{"formula": "monoclinic HfO2", "sg": "P21/c", "case": "In on Hf's site next to Nb on Hf's site, charge -1, spin 1/2, about C1 symmetry, nucleus: Hf with 7 O at 2.05 to 2.25 Å, 3.3 Å from the atom with the most spin", "xc": "PBEsol on HSE06 geometries", "remark": "hardly checked against measurements for such a metal; the isotropic part lacks core polarization", "isotropic hyperfine coupling constant of ¹⁷⁷Hf [MHz]": 11.1, "¹⁷⁷Hf anisotropic hyperfine parameter b (A∥ = a + 2b) [MHz]": 0.27}